Simulation summary

Pb3Sn2CdTe6 (space group C2/m), at 0.5 GPa; HSE06; longest Cd–neighbour distance in the first coordination sphere: 3.096 angstrom; relative volume change: -1.117 %
Cd5PRu6 (space group Immm, #71), P = 5 GPa; r2SCAN; longest Cd–neighbour distance in the first coordination sphere: 3.320 angstrom; relative volume change: -3.235 %